DFT results

We ran r2SCAN on rhombohedral MgCu9In2 (space group R-3m) and found that its modulus of the indium nuclear quadrupole coupling e²Qq/h is 50.9 MHz and its highest NQR transition frequency for In is 8.48 MHz.

We ran r2SCAN on monoclinic Cs2Rb2PtO4 (space group C2/m) and found that its modulus of the rubidium nuclear quadrupole coupling e²Qq/h is 25.5 MHz, its highest NQR transition frequency for Rb is 14.1 MHz, its zz component of the O electric-field-gradient tensor in its principal axis system is 9.89 ×10²¹ V/m², its (V_xx − V_yy)/V_zz at the O site is 0.25, its modulus of the oxygen nuclear quadrupole coupling e²Qq/h is 6.12 MHz and its highest NQR transition frequency for O is 1.81 MHz.

We ran r2SCAN on trigonal Nd2ONCl (space group P3m1) and found that its modulus of the nitrogen nuclear quadrupole coupling e²Qq/h is 0.363 MHz, its highest NQR transition frequency for N is 0.273 MHz, its zz component of the Cl electric-field-gradient tensor in its principal axis system is 1.82 ×10²¹ V/m², its (V_xx − V_yy)/V_zz at the Cl site is 0.00, its modulus of the chlorine nuclear quadrupole coupling e²Qq/h is 3.60 MHz and its highest NQR transition frequency for Cl is 1.80 MHz.

When rhombohedral CsTl2BiBr6 (space group R3) is calculated with r²SCAN+rVV10, the modulus of the bismuth nuclear quadrupole coupling e²Qq/h is 11.1 MHz and the highest NQR transition frequency for Bi is 1.84 MHz.

When trigonal RbNaPoCl6 (space group P312) is calculated with r²SCAN+rVV10, the modulus of the sodium nuclear quadrupole coupling e²Qq/h is 0.415 MHz, the highest NQR transition frequency for Na is 0.208 MHz, the zz component of the Po electric-field-gradient tensor in its principal axis system is -0.114 ×10²¹ V/m², the (V_xx − V_yy)/V_zz at the Po site is 0.00, the zz component of the Cl electric-field-gradient tensor in its principal axis system is 14.9 ×10²¹ V/m² and the (V_xx − V_yy)/V_zz at the Cl site is 0.11.

We ran r2SCAN on orthorhombic ZrTa2Ru (space group Immm) and found that its modulus of the tantalum nuclear quadrupole coupling e²Qq/h is 761 MHz, its highest NQR transition frequency for Ta is 155 MHz, its zz component of the Ru electric-field-gradient tensor in its principal axis system is -5.46 ×10²¹ V/m², its (V_xx − V_yy)/V_zz at the Ru site is 0.47, its modulus of the ruthenium nuclear quadrupole coupling e²Qq/h is 60.7 MHz and its highest NQR transition frequency for Ru is 17.5 MHz.

When VO(AsO4) (space group Pnma) is calculated with r2SCAN, the modulus of the arsenic nuclear quadrupole coupling e²Qq/h is 22.2 MHz and the highest NQR transition frequency for As is 12.6 MHz.

When tetragonal Ba3TaNb4O15 (space group P4/mbm) is calculated with r2SCAN, the modulus of the niobium nuclear quadrupole coupling e²Qq/h is 45.0 MHz and the highest NQR transition frequency for Nb is 7.38 MHz.

When K7BaLu2B15O30 (space group R32) is calculated with r2SCAN, the modulus of the lutetium nuclear quadrupole coupling e²Qq/h is 530 MHz and the highest NQR transition frequency for Lu is 114 MHz.

We ran r²SCAN+rVV10 on K3Re2OBr10 (space group I422) and found that its modulus of the oxygen nuclear quadrupole coupling e²Qq/h is 0.241 MHz and its highest NQR transition frequency for O is 0.072 MHz.

We ran r2SCAN on monoclinic BiCrS2 (space group P2/c) and found that its modulus of the chromium nuclear quadrupole coupling e²Qq/h is 4.08 MHz, its highest NQR transition frequency for Cr is 2.04 MHz, its zz component of the S electric-field-gradient tensor in its principal axis system is 4.11 ×10²¹ V/m², its (V_xx − V_yy)/V_zz at the S site is 0.07, its modulus of the sulfur nuclear quadrupole coupling e²Qq/h is 6.89 MHz and its highest NQR transition frequency for S is 3.45 MHz.

We ran r2SCAN on TaAl (space group P21/m) and found that its modulus of the aluminum nuclear quadrupole coupling e²Qq/h is 5.99 MHz and its highest NQR transition frequency for Al is 1.61 MHz.

We ran r²SCAN+rVV10 on cubic Eu4Bi3 (space group I-43d) and found that its modulus of the bismuth nuclear quadrupole coupling e²Qq/h is 144 MHz and its highest NQR transition frequency for Bi is 23.9 MHz.

When CsRbMnF5 (space group Pmmm) is calculated with r²SCAN+U, the modulus of the rubidium nuclear quadrupole coupling e²Qq/h is 18.7 MHz, the highest NQR transition frequency for Rb is 9.37 MHz, the zz component of the Mn electric-field-gradient tensor in its principal axis system is -6.24 ×10²¹ V/m², the (V_xx − V_yy)/V_zz at the Mn site is 0.04, the modulus of the manganese nuclear quadrupole coupling e²Qq/h is 49.8 MHz and the highest NQR transition frequency for Mn is 14.9 MHz.

When tetragonal Li2HfZrO2N2 (space group P4/mmm) is calculated with r2SCAN, the modulus of the hafnium nuclear quadrupole coupling e²Qq/h is 702 MHz, the highest NQR transition frequency for Hf is 150 MHz, the zz component of the Zr electric-field-gradient tensor in its principal axis system is -3.22 ×10²¹ V/m², the (V_xx − V_yy)/V_zz at the Zr site is 0.00, the modulus of the zirconium nuclear quadrupole coupling e²Qq/h is 13.7 MHz and the highest NQR transition frequency for Zr is 4.11 MHz.

When tetragonal ZrRu4Sn3 (space group I4/mmm) is calculated with r2SCAN, the modulus of the ruthenium nuclear quadrupole coupling e²Qq/h is 10.1 MHz and the highest NQR transition frequency for Ru is 2.92 MHz.